1. O interstitial near the interface between HfO2/SiO2 and Si0.75Ge0.25(001) strained to Si, 0.0 Å into the Si0.75Ge0.25 from interface 1, the upper (001) face of Si0.75Ge0.25 against SiO2, bonded to 2 Si at charge 0, bonded to 2 Si at charge -2: r²SCAN (remark: one site in one model; its rebonding leaves an atom further out short of a bond; the defect moves or rebonds away from this site; not converged with the cell's size; the same calculation in HSE06 missed its lab check) effective Hubbard correlation energy U of the defect at charge -1 -1.86 eV
2. oxygen interstitial (O_i) in amorphous InGaZnO4, site hosting a peroxide anion at net defect charge 0, cation–O distances 1.88 Å (Ga) and 2.07 Å (Zn) for one atom, 2.00 and 2.22 Å (both Zn) for the other: DD-PBE0 (remark: a learned potential made the glass; not checked against measurements, and a related check on crystals missed; a single hole may be bound too weakly; one site in one model; includes a lasting rearrangement of the glass; a lower form of another sort isn't counted) effective U of the defect -0.66 eV